Task: estimate the r2SCAN+rVV10 result for the reaction Al-O + H2O → Al-OH + H-O of one molecule with one Al-O bond in amorphous Al2O3 (at one 1.79 Å bond picked as typical, with the attacked Al bonded to 4 O, and the leaving O to 3 Al at angles of 125° and 134° to the bond) (remark: a learned potential made the glass).
Answer: calculated Γ-point band gap of the cell before the molecule is introduced 4.36 eV and calculated Eg (supercell, Γ, pre-reaction complex) 4.41 eV